First-principles data

- polar Pca2₁ phase of Hf0.5Zr0.5O2 with 6.25 cat.% Mn and compensating vacancies on 3.12% of O sites, cell and ions relaxed to zero stress, single Hf15Zr15Mn2O62 SQS cell, single-domain state, 1 along the long axis, 3 along P measured from the fluorite phase: HSE (remark: not checked against measurements) stiffness coefficient C44 81 GPa, stiffness coefficient C55 72 GPa, stiffness coefficient C66 107 GPa
- interstitial H in amorphous In-Ga oxide (In:Ga = 1:2), charge -1, with H bonded to Ga at 1.56 Å, and 2.42 Å from the nearest O: r²SCAN (remark: a learned potential made the glass; this method's wavenumbers just missed their lab check) ω_max of H (harmonic) 1915 1/cm, net charge on H by Bader partitioning -0.44 e
- shorted metal-ferroelectric-metal structure of Pca2_1 Hf0.5Zr0.5O2(001) with Mo(110) as top and bottom electrodes, 8 cation planes thick, ordered alloy, bcc Mo strained to fit the film, abrupt single-domain model, polarization counted from cubic fluorite, with 1/2 O removed and 1/2 F added for each outermost cation at its top interface, polarized away from the top interface: LDA on r2SCAN+rVV10 geometries (remark: not checked against measurements; includes any change in the interface's reconstruction) energy change from the stoichiometric interface (relative to O2 and F2 at 0 K, uncorrected) 0.59 eV per O replaced
- B substituting for Si at the coincidence interface of C54 TiSi2(001) with Si-terminated 3C-SiC(111), 1 solute per 0.59 nm², 3:7 surface-cell coincidence, twist 10.7°, SiC strain 1.6% and 1%, axes set so that a < b < c: r²SCAN (remark: this method missed its lab check; an idealized interface, with no sites tried inside the SiC) change in Griffith work of interfacial separation per solute atom (Rice-Wang, negative if embrittling), solute on the TiSi2 fracture surface -0.71 eV, change in work of separation per unit area, solute on the TiSi2 fracture surface -0.19 J m-2
- dissociation step *cyclo[C(CH2CH3)(SiCl3)CHCHCHCH] → *EtC5H4 + *SiCl3 on Ni2Si(100) (δ phase, Ni-terminated, axes b < a < c): rev-vdW-DF2 (remark: not checked against measurements) ΔE_r (each adsorbed species calculated separately) -1.20 eV
- amorphous SiO2 with 4.1 OH per nm², reaction O-H* + Ru(EtCp)2 → O-Ru(EtCp)* + EtCpH (Ru(EtCp)2 = bis(ethylcyclopentadienyl)ruthenium) at a full inhibitor layer of acetic acid (bound by AcOH + OH* → C2H3O2* + H2O; 3.4 per nm²), less one molecule per cell,, 1.45 nm² cell: HSE06-D3(BJ)//r2SCAN+rVV10 (remark: not checked against measurements; one patch of a glass that a learned potential made; the slab has a lower form) saddle-point energy relative to the isolated reactants 1.35 eV, activation energy from the adsorbed state 2.20 eV, adsorbed-product state energy with respect to the isolated reactants 0.68 eV, overall reaction energy, separated reactants to separated products 1.83 eV
- gaseous GeCl3(NC4H8), name: trichloro(pyrrolidino)germane: ωB97X-D3(BJ) ZPVE 3.407 eV
- amorphous phase of In-Ga-Zn-O with 4:2:3 cation stoichiometry, O atom (bonded to 3 In and 1 Ga; 2.91 Å from the defect) at an O vacancy (charge +2; the missing O was bonded to 2 In, 1 Ga and 1 Zn; nearest metals Zn at 1.8 Å, Ga at 2.5 Å, In at 2.6 Å, In at 2.7 Å and Zn at 3.5 Å): LAK on r2SCAN geometries (remark: such values missed their lab check; a learned potential made the glass; the structure isn't a minimum in HSE06) ¹⁷O C_Q 2.40 MHz
- titanium(III) nitride [Fm-3m], under [111] uniaxial compressive stress: r²SCAN lowest phonon frequency at 18% compressive strain (small-supercell wavevectors, translational modes excluded, negative if imaginary) 3.22 THz
- Al(C2H5)Cl2* → AlCl2* + C2H5* step on the Al-terminated (110) facet of γ-TiAl: rev-vdW-DF2 (remark: this method puts whole depositions too far uphill) ΔE_r (each adsorbed species calculated separately) 0.30 eV
- gas-phase dissociative electron attachment e⁻ + SH(NMe2) → SH + NMe2⁻: ωB97M-V//ωB97X-D3(BJ) (remark: not checked against measurements) E_th (thermochemical, 0 K) 2.07 eV
- gas-phase reaction Ge(NEt2)4 → GeH(NEt2)3 + EtN=CHMe: transition-state theory on r2SCAN-D4//PBE0-D3(BJ) (remark: not checked against measurements) log10 of the high-pressure-limit rate constant in s⁻¹ at 200 °C -16.5, log10 of the high-pressure-limit rate constant in s⁻¹ at 300 °C -11.3, log10 of the high-pressure-limit rate constant in s⁻¹ at 400 °C -7.6
- amorphous InGaZnO4, O atom (bonded to 2 In and 2 Zn; 3.25 Å from the defect) at an O vacancy (charge 0; the missing O was bonded to 1 In and 3 Zn; nearest metals Zn at 1.6 Å, In at 1.7 Å, Zn at 1.8 Å, Zn at 2.8 Å and Zn at 3.3 Å): HSE06 on r2SCAN geometries (remark: such values missed their lab check; a learned potential made the glass; includes a lasting rearrangement of the glass) ¹⁷O C_Q -2.77 MHz
- reaction Nb(CH3)3Cl2(g) + 6 SiH3Cl(g) → NbSi2(s) + 3 SiH2Cl2(g) + SiCl2(g) + 9/2 H2(g) + 3 CH4(g): RPBE//rev-vdW-DF2 (remark: this method missed its lab check, putting depositions too far uphill) electronic energy of reaction -3.31 eV, reaction free energy at 200 °C with each gas at 1 bar -5.39 eV, reaction free energy at 300 °C with each gas at 1 bar -5.82 eV, reaction free energy at 400 °C with each gas at 1 bar -6.25 eV
- CH3F adsorbed on Al-terminated Al3Ta(110): RPBE//rev-vdW-DF2 (remark: the same calculation in rev-vdW-DF2 missed its lab check) adsorption energy E_ads (negative = bound) 0.06 eV, formation energy E_f with respect to gaseous CH4, HF and H2 1.27 eV
- gas-phase dissociative electron attachment e⁻ + NMe2Pr → nPr + NMe2⁻, parent molecule: N,N-dimethylpropylamine: PBE0-D3(BJ)//ωB97X-D3(BJ) (remark: not checked against measurements) E_th (thermochemical, 0 K) 2.72 eV
- bare NiAl (110) substrate, surface Al atom (bonded to 6 Ni and 4 Al, and to Cl of the adsorbate; level with the adsorbate-free surface's top heavy atom) beside reacted SiHCl3 (split into Cl2HSi (on Ni) and Cl (on Al and Ni)), adsorbate coverage of 1.08 per nm²: r2SCAN ΔSCF on r2SCAN+rVV10 geometries (remark: its lab check passed, but had no case like this; its calibration, in a metal, may not carry over; other products may be lower) aluminum 2p3/2 electron binding energy below the Fermi level after calibration against a single experimental peak 72.94 eV
- an isolated pair of neutral Ge and Ag atoms, lowest electronic state found, head-on collision, by centre-of-mass energy: scalar-relativistic ωB97M-V (remark: not checked against measurements) classical turning point at 1000 eV 0.632 Å, classical turning point at 3000 eV 0.4566 Å
- germanium-doped ZrO2, antipolar orthorhombic phase (Pbca), dopant concentration 6.25% of cation sites, epitaxially strained to the (111) plane of the polar phase at +1% biaxial strain, in its own lowest-energy orientation, single Zr30Ge2O64 SQS: r²SCAN (remark: not checked against measurements) relative energy (polar Pca2_1 film = 0) 40.4 meV per formula unit
- amorphous phase of In-Ga-Zn-O with 2:2:1 cation stoichiometry, Ga atom (neighbours O at 1.82, 1.82, 1.85 and 1.96 Å; nearest metal Ga at 3.17 Å), defect-free, melt-quenched sample 5: r2SCAN ΔSCF (remark: not checked against measurements; a learned potential made the glass) Ga 2p binding energy relative to the average for gallium in the defect-free film -0.14 eV
- surface reaction MoO(NH)(OH)(ads) → MoO(OH)(ads) + NH(ads) on Mo/N-terminated β-Mo2N(001): rev-vdW-DF2 (remark: this method missed its lab check) activation energy from the adsorbed reactant 0.86 eV
- the reactant complex of the gas-phase reaction WCl5 + cyclo[OSiH2OSiH2OSiH2] → W(OSiH2OSiH2OSiH2Cl)Cl4, doublet; second reactant: a molecular model of a siloxane ring of three Si; surface modeled: silica: ωB97M-V//ωB97X-D3(BJ) (remark: not checked against measurements; strong spin-orbit coupling is left out) H_rel (298 K, separated reactants as zero) -51.9 kJ mol⁻¹
- amorphous Ga-Zn oxide (Ga:Zn = 1:1), Zn atom (neighbours O at 1.99, 2.05, 2.06 and 2.21 Å; H at 1.72 Å; nearest metal Zn at 2.91 Å; 1.72 Å from the defect) at interstitial H (charge -1; as H on metal; nearest metals Zn at 1.7 Å, Zn at 1.8 Å, Ga at 2.5 Å, Zn at 3.1 Å and Ga at 3.3 Å): LAK ΔSCF on r2SCAN geometries (remark: not checked against measurements; a learned potential made the glass; usually not the lowest form at this charge; without the cell's charged background, about 0.2 eV higher per unit of positive charge) Zn 2p binding energy relative to the average for zinc in the defect-free film -0.51 eV
- wurtzite aluminium nitride, Na atom occupying an Al lattice site (Na(Al)), N_defect = 1e20 cm^-3, charge state -2, free-carrier scattering omitted: PBEsol (partly with r2SCAN force constants) + T-matrix and Boltzmann transport (remark: the same calculation in r2SCAN missed its lab check on dopants that give free carriers; the defect's scattering is probably a little low) defect contribution to the mean phonon scattering rate at 2 THz 0.62 ns⁻¹, defect contribution to the mean phonon scattering rate at 3 THz 3.6 ns⁻¹, defect contribution to the mean phonon scattering rate at 4 THz 19 ns⁻¹, defect contribution to the mean phonon scattering rate at 6 THz 160 ns⁻¹, defect contribution to the mean phonon scattering rate at 8 THz 110 ns⁻¹, defect contribution to the mean phonon scattering rate at 12 THz 110 ns⁻¹